Formula; System; Method; Remark; Net Ni growth per cycle (100 °C) [atoms/nm²]; Net Ni growth per cycle (200 °C) [atoms/nm²]; Net Ni growth per cycle (300 °C) [atoms/nm²]; Net Ni growth per cycle (400 °C) [atoms/nm²]
thermal ALD of Ni on Ni(111) from Ni(tmeda)Cl2, then N2O; doses: 10 Pa for 2 s then 100 Pa for 10 s, with 5 s purges, tmeda: tetramethylethylenediamine; a mean-field microkinetic model on rev-vdW-DF2 (worse than guessing on published processes); "this model missed its lab check; may miss an oxide, with no Hubbard U; the model has no sink for the precursor's carbon, so any that stays limits growth; no growth of Ni, with solid NiO favoured; that may be false, as this functional puts deposition too far uphill"; 0.00; 0.00; 0.00; 0.00